formula	symmetry	case	measured	functional	remark	E_form [eV atom⁻¹]
rhombohedral Ag1 O3 Sb1	R-3c, rhombohedral	-	-	SevenNet-l3i5 (machine-learned potential)	-	-0.89
tetragonal ordered Sc0.5Ga0.5N	P4/mmm, tetragonal	-	-	r2SCAN meta-GGA	-	-1.09
orthorhombic Co1 Si4 Ti1	Amm2, orthorhombic	-	-	DFT-LDA	doubtful: it includes the strain energy of another functional's geometry	-0.39
trigonal Cd6 S1 Se2 Te3	P3m1, trigonal	-	-	optB88-vdW	-	-0.57
monoclinic Pb1 S1 Si2	Cm, monoclinic	-	-	GGA-PBE	doubtful: it includes the strain energy of another functional's geometry	0.07
monoclinic As10 Ca9 Eu1 Mg5	Cm, monoclinic	-	-	PBE+U	-	-1.07
trigonal Cr1 Mo2 N4 W1	P3m1, trigonal	-	-	GGA-PBEsol	doubtful: it includes the strain energy of another functional's geometry	-0.61
orthorhombic In2 O3	Pbcn, orthorhombic	-	In2 O3 (Ia-3): formation enthalpy = -930.9 kJ/mol, or -1.93 eV/atom (298 K)	r2SCAN meta-GGA	-	-1.84
trigonal Ge2 S5 Sb1 Sc1	P3m1, trigonal	-	-	r2SCAN meta-GGA	doubtful: it includes the strain energy of another functional's geometry	-0.74
orthorhombic Mn2 O5 Sr2	Pbam, orthorhombic	spins ferromagnetic	-	GGA-PBEsol	-	-2.35
ZnCNi3	Pm-3m	-	-	LAK	doubtful: it includes the strain energy of another functional's geometry	0.01
trigonal C1 Cd1 Ge1 O1	P3m1, trigonal	-	-	r2SCAN meta-GGA	-	0.43